First-principles data

DD-r2SCANH predicts that Ca substituting for Na in Na2LiRhH6 [P-3m1] (1 in 6) (remark: doubtful) has a net spin magnetic moment per cell of 0.250 Bohr magnetons and a highest spin magnetic moment among all atomic sites of 0.026 Bohr magnetons. PBEsol+SOC predicts that a Bi dopant on a Se site (BiSe) in B3 magnesium selenide (1 in 27) (remark: doubtful: the moment doesn't fit the electron count, so bands are partly filled on this k-mesh) has a net spin magnetic moment per cell of 0.682 Bohr magnetons, a highest spin magnetic moment among all atomic sites of 0.197 Bohr magnetons and a largest single-atom μ_orb (magnitude) of 0.161 Bohr magnetons. PBEsol predicts that a Sn dopant on a Te site (SnTe) in zinc telluride (1 in 16) (remark: doubtful) has a net spin magnetic moment per cell of 0.226 Bohr magnetons and a highest spin magnetic moment among all atomic sites of 0.029 Bohr magnetons. PBEsol predicts that a Zn dopant on a Li site (ZnLi) (site 2 of 3) in Li5HF4 [R-3m] (1 in 20) (remark: doubtful: the moment doesn't fit the electron count, so bands are partly filled on this k-mesh) has a net spin magnetic moment per cell of 0.875 Bohr magnetons and a highest spin magnetic moment among all atomic sites of 0.073 Bohr magnetons. optB88-vdW predicts that a Ta dopant on a Pb site (TaPb) in tetragonal lead titanate [P4mm] (1 in 8) (remark: doubtful) has a net spin magnetic moment per cell of 0.100 Bohr magnetons and a highest spin magnetic moment among all atomic sites of 0.014 Bohr magnetons. r²SCAN predicts that O substituting for F in Fr2RbLuF6 [Fm-3m] (1 in 18) has a net spin magnetic moment per cell of 1 Bohr magnetons and a highest spin magnetic moment among all atomic sites of 0.871 Bohr magnetons. r²SCAN predicts that Pb substituting for V in CaV2O5 [P21/m] (1 in 8) has a net spin magnetic moment per cell of 3 Bohr magnetons and a highest spin magnetic moment among all atomic sites of 0.777 Bohr magnetons. PBEsol+SOC predicts that a Fe dopant on an In site (FeIn) in chalcopyrite silver indium telluride (1 in 10) (remark: doubtful: the moment doesn't fit the electron count, so bands are partly filled on this k-mesh) has a net spin magnetic moment per cell of 4.493 Bohr magnetons, a highest spin magnetic moment among all atomic sites of 3.278 Bohr magnetons and a largest single-atom μ_orb (magnitude) of 0.164 Bohr magnetons. PBEsol gives a Bi dopant on a Mg site (BiMg) (site 2 of 2) in ordered Mg0.75Hg0.25S [Pmn2_1] (1 in 12) a net spin magnetic moment per cell of 1 Bohr magnetons and a highest spin magnetic moment among all atomic sites of 0.266 Bohr magnetons. PBEsol predicts that a neutral Al vacancy in VAl12 [Im-3] (52-atom cell) (remark: doubtful) has a net spin magnetic moment per cell of 0.001 Bohr magnetons. HLE17 predicts that an In dopant on a W site (InW) in tungsten trioxide [P-42_1m] (1 in 8) has a net spin magnetic moment per cell of 3.003 Bohr magnetons and a highest spin magnetic moment among all atomic sites of 0.816 Bohr magnetons. PBEsol gives a Si dopant on a P site (SiP) in SnMgP2O8 [C2/m] (1 in 6) a net spin magnetic moment per cell of 1 Bohr magnetons and a highest spin magnetic moment among all atomic sites of 0.436 Bohr magnetons. r2SCAN+D3(BJ) gives a neutral Ba vacancy in Ba2LuBiO6 [Fm-3m] (30-atom cell) a net spin magnetic moment per cell of 2 Bohr magnetons and a highest spin magnetic moment among all atomic sites of 0.146 Bohr magnetons. HISS gives a neutral As vacancy defect (VAs) (site 2 of 5) in Al5InAs5Sb [Cm] (36-atom cell) (remark: doubtful) a net spin magnetic moment per cell of 1 Bohr magnetons. PBEsol predicts that an As dopant on a Se site (AsSe) in AgYSSe [P2_1] (1 in 8) (remark: doubtful: the moment doesn't fit the electron count, so bands are partly filled on this k-mesh) has a net spin magnetic moment per cell of 0.844 Bohr magnetons and a highest spin magnetic moment among all atomic sites of 0.170 Bohr magnetons. PBEsol gives a neutral Bi vacancy in Ga2BiSbO8 [Cmmm] (48-atom cell) a net spin magnetic moment per cell of 4.946 Bohr magnetons and a highest spin magnetic moment among all atomic sites of 0.806 Bohr magnetons.